Calculated properties

GGA-PBE gives CsBa3 in Fm-3m a compression modulus of 17 GPa.

GGA-PBE gives a (10-10)-oriented TaMoN2 surface in P-3m1, #164 (5.0 Å thick film) a nearest-neighbor distance averaged over all atoms of 2.121 Å, a z_max − z_min of the slab's atomic positions of 3.775 Å and a minimum nearest-neighbour distance of 2.107 Å.

GGA-PBE predicts that a (010)-oriented Si3Ge surface in Cc, #9 (10.1-Å-thick slab passivated with hydrogen) has an E_surf with the bulk solid and H2 molecules as reference states of 0.119 J/m2.

Measurements on bulk SiO2 (quartz, P3121) find a band gap of 9.0 eV (approximate). LAK gives the (10-10) facet of quartz (silicon(IV) oxide) in P3_221, #154 (11.4 Å thick film) (remark: doubtful: the cell's symmetry or starting geometry may have kept it from a lower structure) a calculated E_gap of 3.2 eV.

TPSS gives Ta2NbRu9 in Cmmm, #65 (remark: doubtful: it includes the strain energy of another functional's geometry) an enthalpy of formation of -0.2 eV/atom.

r²SCAN gives a (101)-oriented slab of CoSn2 (cobalt distannide) (roughly 8 Å in thickness, outermost Sn sites occupied by Si) a mean density of states in a window of roughly ±0.2 eV centred on EF of 0.656 states/eV per atom.

GGA-PBEsol predicts that a (010) film of Fe2Co (about 8 Å thick ({110} on the underlying cubic axes), with Mn for the outermost Fe) has a total magnetic moment per atom of 2.3 μB per atom.

GGA-PBE predicts that a Nb_Li⁰ center in ilmenite-type lithium metaniobate in R-3, #148 (supercell size: 40 atoms) has a total magnetization of the cell of 2 μ_B.